Simulation summary

the gas-phase oxidative addition IrCl3 + SiH2Cl2 → Ir(SiH2Cl)Cl4; ωB97X-D3(BJ); Hirshfeld partial charge on the Ir atom of the first reactant 0.28 e; R_Si–Cl (reacting bond in reactant 2) 2.04 Å; Mayer bond index for the Si-Cl bond that reacts in the second reactant 1.18; Hirshfeld charge on Si in the second reactant 0.35 e